Computed values

AgCuAl2 in P4mm, tetragonal, Au_Ag center, 1 in 8; PBEsol; DOS near E_F (about ±0.4 eV) 0.394 states/eV per atom
TaPbSe2 in P-6m2; r²SCAN (remark: doubtful); DOS near E_F (about ±0.4 eV) 0.367 states/eV per atom
Cu3NF3 in Pm-3m, cubic, C_N center, 1 in 4; PBEsol (remark: doubtful: the average over energy may be far from the value at the Fermi level itself, and can even change the other way); DOS near E_F (about ±0.4 eV) 0.564 states/eV per atom
WNbS2Se2 in P-6m2, hexagonal, Va_Se× center, 24-atom cell; GFN1-xTB (tight binding); DOS near E_F (about ±0.4 eV) 0.475 states/eV per atom
TiP-type ZrAs in P63/mmc; r²SCAN; DOS near E_F (about ±0.4 eV) 0.350 states/eV per atom
Ru3Pt in Imm2, orthorhombic, Ru_Pt× center, 36-atom cell; rev-vdW-DF2; DOS near E_F (about ±0.4 eV) 1.079 states/eV per atom
PbSiGe2 in P-4m2, tetragonal, Ga_Si center, 1 in 8; LDA (remark: doubtful); DOS near E_F (about ±0.4 eV) 0.164 states/eV per atom
ZrTiN2 in Cmmm, orthorhombic, Va_N× center (site 2 of 4), 32-atom cell; PBEsol; DOS near E_F (about ±0.4 eV) 0.387 states/eV per atom
ReMoS2Se2 in C2/m, monoclinic; optB86b-vdW; DOS near E_F (about ±0.4 eV) 0.404 states/eV per atom
ZrSnS2Te2, free-standing 2D crystal; PBEsol; DOS near E_F (about ±0.4 eV) 0.293 states/eV per atom
Li2MgAg4Cd in R-3m; PBE; DOS near E_F (about ±0.4 eV) 0.320 states/eV per atom
YTi2Ga4 in I4/mmm, tetragonal, Si_Ga center, 1 in 16; LDA; DOS near E_F (about ±0.4 eV) 0.746 states/eV per atom